Computed values

| Formula | Symmetry | Functional | Remark | Result |
|---|---|---|---|---|
| HfNbAlC | P-3m1, trigonal | PET-OMAD-S (machine-learned potential) | - | lowest optical phonon frequency at Γ (imaginary shown as negative) 65.19 cm^-1 |
| MgCo3O4 | C2/m, monoclinic | PET-OMat-S (machine-learned potential) | not the ground state | lowest optical phonon frequency at Γ (imaginary shown as negative) 158.4 cm^-1 |
| Mg4CdS5 | I-4m2, tetragonal | PET-OMAD-S (machine-learned potential) | - | lowest optical phonon frequency at Γ (imaginary shown as negative) 52.23 cm^-1 |
| BaSrZnAs2 | P3m1, trigonal | DFT-PBEsol | - | lowest optical phonon frequency at Γ (imaginary shown as negative) 58.71 cm^-1 |
| MgSiO3 | C2/m | MACE-MPA-0+D3(BJ) (machine-learned potential) | - | lowest optical phonon frequency at Γ (imaginary shown as negative) 164.9 cm^-1 |
| Sn3ZnO4 | Pmm2, orthorhombic | PBE+D3(BJ) | - | lowest optical phonon frequency at Γ (imaginary shown as negative) 59.11 cm^-1; mean clamped-ion dielectric constant 7.304 |
| Sc5InN6 | Cmmm, orthorhombic | DFT-PBE | - | lowest optical phonon frequency at Γ (imaginary shown as negative) 145.3 cm^-1 |
| HfTiSi4 | F222, orthorhombic | SevenNet-l3i5 (machine-learned potential) | - | lowest optical phonon frequency at Γ (imaginary shown as negative) 129.2 cm^-1 |
| Sn3Ge2Si | P3m1, trigonal | DFT-PBEsol | - | lowest optical phonon frequency at Γ (imaginary shown as negative) 33.63 cm^-1 |
| ScNbSi2 | Pmc21, orthorhombic | MACE-MPA-0 (machine-learned potential) | - | lowest optical phonon frequency at Γ (imaginary shown as negative) 118.4 cm^-1 |
| TaMo2SbN2 | P4mm | PET-OMAD-S (machine-learned potential) | - | lowest optical phonon frequency at Γ (imaginary shown as negative) 83.07 cm^-1 |
| Ta2CuAl | Pmmm | DFT-PBEsol | - | lowest optical phonon frequency at Γ (imaginary shown as negative) 76.94 cm^-1 |
| TiPtSi2 | Pmn21, orthorhombic | SevenNet-l3i5 (machine-learned potential) | - | lowest optical phonon frequency at Γ (imaginary shown as negative) 40.45 cm^-1 |
| TiSiO4 | Pmc21 | DFT-PBEsol | - | lowest optical phonon frequency at Γ (imaginary shown as negative) 36.54 cm^-1; mean clamped-ion dielectric constant 2.736; direction-averaged n(0) 1.654 |
| In2GaSb3 | P3m1, trigonal | DFT-PBEsol | - | lowest optical phonon frequency at Γ (imaginary shown as negative) 30.48 cm^-1 |
| Ga3Al2P4As | Cm, monoclinic | MACE-MPA-0 (machine-learned potential) | - | lowest optical phonon frequency at Γ (imaginary shown as negative) 80.45 cm^-1 |
| PdNiSi2 | P21/m, monoclinic | PET-OMat-S (machine-learned potential) | - | lowest optical phonon frequency at Γ (imaginary shown as negative) 116.1 cm^-1 |
| VReSi4 | C2/m, monoclinic | PET-OMat-S (machine-learned potential) | - | lowest optical phonon frequency at Γ (imaginary shown as negative) 172.8 cm^-1 |
| MoGeSi | C2/m | DFT-PBEsol | - | lowest optical phonon frequency at Γ (imaginary shown as negative) 162.8 cm^-1 |
| TaNbAsP | Imm2 | PET-MAD-S 1.6 (machine-learned potential) | - | lowest optical phonon frequency at Γ (imaginary shown as negative) 140.8 cm^-1 |
| TaNbC2 | P-6m2, hexagonal | DFT-PBE | - | lowest optical phonon frequency at Γ (imaginary shown as negative) 109.6 cm^-1 |
| Sr2HfZrN4 | C2/m | DFT-PBEsol | - | lowest optical phonon frequency at Γ (imaginary shown as negative) 80.27 cm^-1 |
| Ti2AgCu | P4mm, tetragonal | DFT-PBEsol | - | lowest optical phonon frequency at Γ (imaginary shown as negative) 154.0 cm^-1 |
| TaWMoP3 | P3m1 | DFT-PBEsol | - | lowest optical phonon frequency at Γ (imaginary shown as negative) 127.5 cm^-1 |
| SnBiSbTe4 | R3m, rhombohedral | rev-vdW-DF2 | - | lowest optical phonon frequency at Γ (imaginary shown as negative) 32.88 cm^-1 |
| TiWAl4 | Amm2, orthorhombic | EAM (force field) | - | lowest optical phonon frequency at Γ (imaginary shown as negative) 105.7 cm^-1 |
| In2GaPAs2 | P3m1, trigonal | MACE-MPA-0 (machine-learned potential) | - | lowest optical phonon frequency at Γ (imaginary shown as negative) 46.99 cm^-1 |
| In3Al2P3As2 | R3m | PET-MAD-S 1.6 (machine-learned potential) | - | lowest optical phonon frequency at Γ (imaginary shown as negative) 36.95 cm^-1 |
| CoNi2Cu | Pmm2, orthorhombic | SevenNet-0 (machine-learned potential) | - | lowest optical phonon frequency at Γ (imaginary shown as negative) 109.9 cm^-1 |
| Zn5S4Se | Cm, monoclinic | DFT-PBEsol | - | lowest optical phonon frequency at Γ (imaginary shown as negative) 66.84 cm^-1; mean clamped-ion dielectric constant 6.328; direction-averaged n(0) 2.515 |
| Ti3CN2 | P-3m1, trigonal | DFT-PBEsol | - | lowest optical phonon frequency at Γ (imaginary shown as negative) 182.2 cm^-1 |
| ZrTiGeSi3 | C2, monoclinic | SevenNet-l3i5 (machine-learned potential) | - | lowest optical phonon frequency at Γ (imaginary shown as negative) 113.5 cm^-1 |